DFT results

Q: What does SevenNet-0 (machine-learned potential) give for Sr₂ScBiO₆ in P4/mmm, no. 123?
A: The shear modulus (VRH average) is 52.41 GPa, the polycrystalline Young's modulus (Hill) is 136.7 GPa, the c11 is 245.4 GPa, the c12 is 54.83 GPa, the c13 is 51.98 GPa and the c33 is 236.6 GPa.

Task: estimate the hybrid DFT (HSE06) result for InBN₂ in P3m1, no. 156.
Answer: calculated minimum direct band gap 1.837 eV